Formula & Method & Remark & Result \\
\hline
Cmcm YGe3(001) on F-43m NiMnSb(111) & r2SCAN+rVV10 & - & work of interfacial separation 2.86 J m-2; shortest distance across the interface 2.35 Å; contact potential difference Φ(YGe₃) − Φ(NiMnSb) 0.362 eV \\
Pmmn Cu3Ge(001) on P63/mmc ZrNi3(10-10) & r2SCAN+rVV10 & - & work of interfacial separation 3.82 J m-2; shortest distance across the interface 2.46 Å; contact potential difference Φ(Cu₃Ge) − Φ(ZrNi₃) -0.196 eV \\
Mo₂GaC (0001) [P6₃/mmc] deposited on TiN (100) [Fm3̄m] & r2SCAN+rVV10 & - & work of interfacial separation 2.86 J m-2; shortest distance across the interface 2.26 Å; contact potential difference Φ(Mo₂GaC) − Φ(TiN) 1.95 eV \\
Ag (100) [Fm3̄m] deposited on FeAl₃Si₂ (001) [Pbcn] & r2SCAN+rVV10 & - & work of interfacial separation 2.32 J m-2; shortest distance across the interface 2.48 Å; contact potential difference Φ(Ag) − Φ(FeAl₃Si₂) -0.416 eV \\
Ga₂Se₃ (010) [Cc] deposited on CuInS₂ (110) [I4̄2d] & r2SCAN+rVV10 & - & work of interfacial separation 1.17 J m-2; shortest distance across the interface 2.29 Å; interface dipole potential step ΔV -0.448 eV \\
SrF₂ (110) [Fm3̄m] deposited on HfZrO₄ (101) [P1̄] [baddeleyite (-101)] & r2SCAN+rVV10 & - & work of interfacial separation 1.15 J m-2; shortest distance across the interface 2.10 Å; interface dipole potential step ΔV -2.15 eV \\
KAuO₂ (010) [Pmmm] deposited on CdZnTe₂ (112) [P4̄m2] [zincblende (110)] & r2SCAN+rVV10 & - & work of interfacial separation 0.295 J m-2; shortest distance across the interface 2.34 Å; interface dipole potential step ΔV -1.43 eV \\
LaPb₃ (100) [Pm3̄m] deposited on W (100) [Im3̄m] & r2SCAN+rVV10 & - & work of interfacial separation 3.10 J m-2; shortest distance across the interface 2.86 Å; contact potential difference Φ(LaPb₃) − Φ(W) -0.215 eV \\
I4/mmm BaO2(001) on Fd-3m Si(110), fit 3 & r2SCAN+rVV10 & - & work of interfacial separation 3.03 J m-2; shortest distance across the interface 1.57 Å; interface dipole potential step ΔV -0.512 eV \\
RbN₃ (100) [I4/mcm] deposited on BiVO₄ (110) [C2/c] & r2SCAN+rVV10 & - & work of interfacial separation 0.560 J m-2; shortest distance across the interface 2.57 Å; interface dipole potential step ΔV -0.298 eV \\
GaF₃ (011̄2) [R3̄c] deposited on Sr₃SiO₅ (110) [P4/ncc] & r2SCAN+rVV10 & - & work of interfacial separation 1.69 J m-2; shortest distance across the interface 1.79 Å; interface dipole potential step ΔV 3.69 eV \\
SiS₂ (010) [Ibam] deposited on Cs₂HgO₂ (001) [I4/mmm] & r2SCAN+rVV10 & - & work of interfacial separation 0.146 J m-2; shortest distance across the interface 3.64 Å; interface dipole potential step ΔV 0.506 eV \\
SrO (100) [Fm3̄m] deposited on CaHBr (001) [P4/nmm] & r2SCAN+rVV10 & - & work of interfacial separation 0.248 J m-2; shortest distance across the interface 3.43 Å; interface dipole potential step ΔV -0.176 eV \\
P21/m TiS3(10-1) on Fd-3m Si(110), fit 4 & r2SCAN+rVV10 & - & work of interfacial separation 1.71 J m-2; shortest distance across the interface 2.10 Å; interface dipole potential step ΔV 0.433 eV \\
YSi₂ (101̄0) [P6/mmm] deposited on NdN (100) [Fm3̄m] & r2SCAN+rVV10 & this method failed a lab check: work of separation & work of interfacial separation 1.50 J m-2 \\
Cu₂MgSiS₄ (110) [Pmn2₁] deposited on BaAgSb (101̄2) [P6₃/mmc] & r2SCAN+rVV10 & - & work of interfacial separation 0.709 J m-2; shortest distance across the interface 2.60 Å; interface dipole potential step ΔV 0.673 eV \\
BaMg₂Sb₂ (101̄1) [P3̄m1] deposited on TiO₂ (100) [P4₂/mnm] & r2SCAN+rVV10 & - & work of interfacial separation 0.744 J m-2; shortest distance across the interface 1.99 Å; interface dipole potential step ΔV -1.55 eV \\
YPtSb (100) [F4̄3m] deposited on ThOTe (001) [P4/nmm] & r2SCAN+rVV10 & - & work of interfacial separation 0.832 J m-2; shortest distance across the interface 2.68 Å; interface dipole potential step ΔV -0.330 eV \\
ZnO (101̄0) [P6₃mc] deposited on BeSiN₂ (010) [Pna2₁] & r2SCAN+rVV10 & - & work of interfacial separation 2.41 J m-2; shortest distance across the interface 1.71 Å; interface dipole potential step ΔV -0.830 eV \\
Cmcm ZrSi2(010) on C2/m As2Te3(201) & r2SCAN+rVV10 & this method failed a lab check: work of separation & work of interfacial separation 2.36 J m-2 \\
Na₂PtO₂ (011) [Immm] deposited on Zn₂SnO₄ (101) [Imma] [spinel (111)] & r2SCAN+rVV10 & - & work of interfacial separation 1.74 J m-2; shortest distance across the interface 1.93 Å; interface dipole potential step ΔV -1.50 eV \\
I-42d CdSnP2(110) on F-43m InSb(110) & r2SCAN+rVV10 & - & work of interfacial separation 0.763 J m-2; shortest distance across the interface 2.50 Å; interface dipole potential step ΔV 0.574 eV \\
Sn (100)/LiYF₄ (112) & r2SCAN+rVV10 & this method failed a lab check: a work of adhesion's change between two substrates & work of separation (WoS) 0.290 J m-2; metal–substrate work of adhesion Wa (not exceeding 2σ_metal) 0.292 J m-2; contact angle θ 121 ° \\
P63/mmc Ti2AlC(0001) on P42/nmc HfO2(001) & r2SCAN+rVV10 & this method failed a lab check: work of separation & work of interfacial separation 3.37 J m-2 \\